Calculated properties

GdBiO4 (C2/c), Sn substituting for Bi, 1 in 4
functional: DFT-PBEsol
calculated max. energy gap near E<sub>F</sub>: 0.957 eV
calculated electronic gap between occupied and empty levels: 0.000 eV

NiAs-type NbS (P6<sub>3</sub>/mmc, No. 194), (10-10) face, 8.5 Å thick film
functional: DFT-HSE06
calculated band gap: 0.00 eV

A15 AuTa<sub>3</sub> (Pm-3n, No. 223), lutetium on the gold site, 1 out of 8
functional: DFT-PBEsol
DOS within ~0.4 eV of E<sub>F</sub>: 1.054 states/eV per atom

ZnCuPtTa (F-43m, No. 216), (110) face, 4.3 Å thick film
functional: AM05
WF: 4.47 eV

Ge3N4 (I41/amd), Co substituting for Ge (4-fold site), 1 in 12
functional: mBJ
net spin magnetization integrated over the cell: 1 μB
highest spin magnetic moment among all atomic sites: 1.847 μB

inverse spinel Fe<sub>3</sub>O<sub>4</sub>
functional: LDA+SOC
DOS within ~0.4 eV of E<sub>F</sub>: 1.181 states/eV per atom
highest spin magnetic moment among all atomic sites: 3.179 μB
maximum magnitude of the site-projected orbital moment: 0.107 μB
experimental value: ordered moment = 3.6 μB (single crystal, for Fe, 298 K, B (octahedral) site, possibly 1.2% Ti, room temperature uncertain)

NbZr<sub>3</sub>HfN<sub>5</sub> (I4mm, No. 107), (110) face, 4.5 Å thick film
functional: r2SCAN+D3(BJ)
WF: 2.65 eV

Au<sub>5</sub>Ca<sub>4</sub>Si<sub>3</sub> (Cm, No. 8), tin on the silicon site (site 3 of 3), 1 out of 9
functional: DFT-HSE06
substitution energy E<sub>sub</sub>: -0.15 eV

W<sub>2</sub>S<sub>3</sub>Te (C2/m, No. 12), two-dimensional crystal, 1L
functional: HISS
calculated minimum direct energy gap: 2.171 eV

Zn<sub>2</sub>MgS<sub>3</sub> (Cmc2<sub>1</sub>, No. 36)
functional: GW (G0W0 from PBE)
calculated band gap: 3.90 eV

PtSn<sub>3</sub>S<sub>7</sub>Te (R3m, No. 160), neutral vacancy on the sulfur sublattice (site 2 of 3), calculated in a cell of 24 atoms
functional: DFT-HSE06
calculated max. energy gap near E<sub>F</sub>: 1.255 eV
calculated electronic gap between occupied and empty levels: 1.255 eV

Sn<sub>6</sub>SiO<sub>8</sub> (I-4m2, No. 119), selenium on the tin site, 1 out of 12
functional: SevenNet-l3i5+D3(BJ) (machine-learned potential)
substitution energy E<sub>sub</sub>: 2.49 eV

Ga<sub>2</sub>Zn<sub>2</sub>Ca<sub>2</sub>Sr (R-3m, No. 166), (11-20) face, 9.0 Å thick film
functional: DFT (LDA)
DOS within ~0.2 eV of E<sub>F</sub>: 0.402 states/eV per atom

Ge<sub>2</sub>SSe (Pmc2<sub>1</sub>, No. 26), two-dimensional crystal, 4 ML
functional: rev-vdW-DF2
remark: doubtful
electron affinity χ: 3.70 eV

Rb<sub>2</sub>Cs<sub>2</sub>OAt<sub>2</sub> (I4/mmm, No. 139), (100) face, 14.2 Å thick film
functional: DFT-PBEsol
calculated minimum direct energy gap: 0.803 eV

RbGeSbBr<sub>6</sub> (P312, No. 149), neutral interstitial fluorine atom, calculated in a cell of 27 atoms
functional: DFT-HSE06
remark: doubtful
net spin magnetization integrated over the cell: 1 μB

Sr2SnSb2 (P4/mbm), (100) surface, 12.3 Å film
functional: DFT (LDA)
remark: doubtful
DOS within ~0.2 eV of E<sub>F</sub>: 0.269 states/eV per atom

scheelite-type WBaO<sub>4</sub> (I4<sub>1</sub>/a, No. 88), neutral vacancy on the tungsten sublattice, 24-atom cell, chemical potentials of the pure elements
functional: DFT-r2SCAN
remark: doubtful
ΔE<sub>f</sub>: 17.76 eV

MgYNiCu (F-43m), (110) surface, 6.9 Å film
functional: r2SCAN+rVV10
WF: 3.46 eV

RhMgSi<sub>2</sub> (Cmcm, No. 63), (010) face, 17.9 Å thick film
functional: v2-sregTM
calculated band gap: 0.00 eV

BaSiSe<sub>3</sub> (C2/m, No. 12), (001) face, 16.0 Å thick film
functional: rev-vdW-DF2
valence band maximum below the vacuum level: 5.14 eV

HfCu<sub>2</sub>S<sub>3</sub> (P2<sub>1</sub>/m, No. 11)
functional: HISS
calculated band gap: 1.75 eV

AuSrP (P2<sub>1</sub>3, No. 198), (001) face, 9.8 Å thick film
functional: HISS
calculated minimum direct energy gap: 1.167 eV

ZnAu<sub>2</sub>Mg<sub>3</sub> (P4/mmm, No. 123), (101) face, 9.4 Å thick film
functional: r2SCAN+SOC
remark: doubtful: it includes the strain energy of another functional's geometry
γ<sub>surf</sub>: 1.12 J/m^2

Ni<sub>9</sub>NbTi<sub>2</sub>Zr<sub>3</sub> (Cm, No. 8)
functional: MACE-MPA-0 (machine-learned potential)
atomic volume: 14.2 Å³/atom

Al<sub>2</sub>BiLaO<sub>6</sub> (R32, No. 155), tin on the bismuth site, 1 out of 4
functional: DFT-PBEsol
substitution energy E<sub>sub</sub>: 0.79 eV

1T-VSe<sub>2</sub>, lanthanum on the vanadium site, 1 out of 9
functional: HSE06+D3(BJ)
remark: doubtful: this method may have relaxed the cell to another structure than the given one
substitution energy E<sub>sub</sub>: -1.47 eV

VGe<sub>2</sub>O<sub>6</sub> (C2/c, No. 15)
functional: DFT-HSE06
net magnetic moment μ: 0.11 μB/atom

HfNi<sub>2</sub>Ge<sub>2</sub> (P4/nmm, No. 129), (100) face, 7.5 Å thick film
functional: DFT-HSE06
WF: 4.28 eV

Fe3IrSi4 (R3)
functional: DFT-HSE06
DOS within ~0.4 eV of E<sub>F</sub>: 0.201 states/eV per atom
spin polarisation near the Fermi level: 4.90 %
highest spin magnetic moment among all atomic sites: 1.906 μB

Sr4Ca3 (I4/mmm), (101) surface, 9.1 Å film
functional: DFT-PBEsol
WF: 2.60 eV

TiGe (Cmcm, No. 63), (001) face, 5.5 Å thick film
functional: DFT-PBEsol
γ<sub>surf</sub>: 1.69 J/m^2